Calculated properties

When a Ru atom (in O3Ru; bonded to 3 O, and to Si of the surface) of reacted RuO4 (split into O2Ru (on Si) and 2 × O (on Si)) on Si(100)-(2×1), with one OH and one H on each dimer, and every OH on the same side of the row (coverage 0.85 per nm²) is calculated with r2SCAN ΔSCF on r2SCAN+rVV10 geometries (remark: not checked against measurements; other products may be lower; less sure for a transition metal in a compound), the Ru 3d5/2 initial-state shift vs. Ru bound to 4 O in RuO4(g) is -8.61 eV.

We ran r2SCAN+rVV10//rev-vdW-DF2 on the reaction SiBr3CH3* → SiBr2CH3* + Br* on Si-terminated C49-TiSi2(021) (axes a < c < b) (remark: the same calculation in rev-vdW-DF2 missed its lab check) and found that its forward activation barrier from the adsorbed reactant is 0.60 eV and its TS energy vs. gas-phase reactant is 0.14 eV.

When the P–Mg complex (P(Si)–Mg(Si)) in alpha-quartz O2Si (charge -1, C1 symmetry, local vibrational mode: the highest of 2, mainly a stretch of O-P) is calculated with r²SCAN (remark: its lab check passed, but had no case like this; may lie within the host's longitudinal optical band), the harmonic isotopic shift on replacing ¹⁶O with ¹⁸O at a site 1.47 Å from the defect's P is -34.6 cm-1.

When O-deficient, Lu-doped monoclinic ZrO2 (P21/c), 6.25% of cation sites holding Lu and 1.56% of O sites empty for charge neutrality (fully relaxed, single Zr30Lu2O63 SQS) is calculated with HSE06 (remark: not checked against measurements), the pseudocubic short-axis length is 5.165 Å, the middle pseudocubic lattice parameter is 5.208 Å and the longest pseudocubic lattice parameter is 5.331 Å.

We ran PBEsol on one adsorbed Nb atom on the bare (100) surface of TiN (adsorbed without reacting with the surface) (remark: the same calculation in r2SCAN+rVV10 missed its lab check; the program warned about an electronic state) and found that its binding energy relative to the free atom (positive = bound) is 3.98 eV.

We ran r²SCAN on cation-deficient wurtzite Zn0.67Mg0.33O with 6.25% of cation sites vacant to compensate Y on 12.5% of cation sites (fully relaxed, single Zn23Mg16Y6O48 SQS) (remark: not checked against measurements) and found that its basal-plane static dielectric constant at fixed strain is 8.32 and its static k value along c at fixed strain is 11.61.

When an isolated system of one neutral carbon atom and one neutral thallium atom (b = 0 trajectory on the lowest electronic state found, as a function of relative translational energy) is calculated with scalar-relativistic LDA (remark: not checked against measurements), the minimum internuclear distance at a collision energy of 300 eV is 0.669 Å, the minimum internuclear distance at a collision energy of 1000 eV is 0.4602 Å and the minimum internuclear distance at a collision energy of 3000 eV is 0.3049 Å.

When the scission of the Si-N bond of SiH(OH)2-NHSiH3 (a Si3N4 model cluster) by HF2⁻ in aqueous solution (microsolvated by 3 extra waters, 1 mol/L etchant, associative route) is calculated with B3LYP-D4/C-PCM (remark: this method missed its lab check; ωB97M-V's Si-N barriers are far below those from measured etch rates), the Gibbs energy change at 25 °C on going from the structure at the foot of the ωB97M-V barrier to the one at its top is 63.2 kJ mol⁻¹.

When an In atom (neighbours O at 2.12, 2.15, 2.23, 2.23, 2.24 and 2.33 Å; nearest metal Zn at 2.89 Å; 4.93 Å from the defect) at an O vacancy (charge +1; the missing O was bonded to 1 In, 1 Ga and 1 Zn; nearest metals Ga at 1.6 Å, In at 2.3 Å, Zn at 2.6 Å, Ga at 3.4 Å and Zn at 3.5 Å) in amorphous phase of In-Ga-Zn-O with 2:1:1 cation stoichiometry is calculated with LAK on r2SCAN geometries (remark: not checked against measurements; a learned potential made the glass; the isotropic part lacks core polarization; this form is never the stable one in HSE06), the a_iso(¹¹⁵In) is 51.4 MHz, the smallest-magnitude principal value of the ¹¹⁵In hyperfine tensor is 49.2 MHz, the principal value of A(¹¹⁵In) with the second-largest magnitude is 49.5 MHz and the principal ¹¹⁵In hyperfine coupling constant of greatest magnitude is 55.5 MHz.

When the reaction C6H6* → cyclo[CCHCHCHCHCH]* + H* on Al-terminated γ-TiAl(110) is calculated with optB88-vdW//rev-vdW-DF2 (remark: not checked against measurements), the reaction energy relative to isolated adsorbed species, without coadsorbate interactions is 0.23 eV.

When the reaction Rh(Cp)* → Rh* + (Cp)* on Si-terminated MnP-type RhSi(011) (axes b < a < c) is calculated with RPBE//rev-vdW-DF2 (remark: this method puts whole depositions too far uphill), the reaction energy relative to isolated adsorbed species, without coadsorbate interactions is 1.60 eV.

We ran optB88-vdW//rev-vdW-DF2 on the reaction CH3CHCHC* → CH2CHCHC* + H* on Rh(211) (remark: not checked against measurements) and found that its reaction energy relative to isolated adsorbed species, without coadsorbate interactions is -0.38 eV.

When an In atom (bonded to 6 O; 3.76 Å from the defect) (the higher in shift of 2 such) at an O vacancy holding one H (charge +1; as H on metal; the missing O was bonded to 1 In and 3 Zn; nearest metals Zn at 1.9 Å, Zn at 2.3 Å, In at 2.6 Å, Zn at 2.9 Å and Ga at 3.2 Å) in amorphous InGaZnO4 (cooled at 270 K/ps) is calculated with r²SCAN (remark: not checked against measurements; a learned potential made the glass; includes a lasting rearrangement of the glass; without the cell's charged background, about 0.2 eV higher per unit of positive charge; with the core hole its sign may differ), the In 1s binding energy shift in the initial-state approximation, relative to the In mean in the pristine film is -0.09 eV and the initial-state In 1s core-level binding energy shift relative to the same atom in the defect-free structure is 0.24 eV.

We ran r²SCAN on Ti at the Zr position (Ti(Zr)) in monoclinic O2Zr (defect charge of 0) (remark: such values missed their lab check) and found that its initial-state shift in O 1s core-electron binding energy (ΔCEBE) from its perfect-crystal value, for a single atom 4.4 Å from the defect center is 0.09 eV and its initial-state shift in O 1s core-electron binding energy (ΔCEBE) from its perfect-crystal value, for a single atom 5.4 Å from the defect center is -0.08 eV.

When a Ga atom (bonded to 4 O; 3.74 Å from the defect) at an O vacancy (charge +2; the missing O was bonded to 1 Ga and 2 Zn; nearest metals Ga at 1.8 Å, Zn at 2.6 Å, Zn at 3.0 Å, Zn at 3.3 Å and Zn at 3.5 Å) in amorphous In-Ga-Zn oxide (In:Ga:Zn = 1:3:6) is calculated with HSE06 on r2SCAN geometries (remark: such values missed their lab check; a learned potential made the glass; includes a lasting rearrangement of the glass; the sign means little, as η is near 1), the ⁷¹Ga QCC (C_Q) is 14.5 MHz.

When the reaction Sr-O + H2O → Sr-OH + H-O of one molecule with one Sr-O bond in amorphous SrTiO3 (at the bond with the lowest transition state found) is calculated with rev-vdW-DF2 on r2SCAN+rVV10 geometries (remark: barely checked against measurements; a learned potential made the glass; probably about 0.2 eV too low, to judge by coupled cluster on molecules; the search is unsure in glasses with a metal; the attacked bond doesn't fully break), the transition-state energy above the molecule's lowest state beside the bond is 0.04 eV.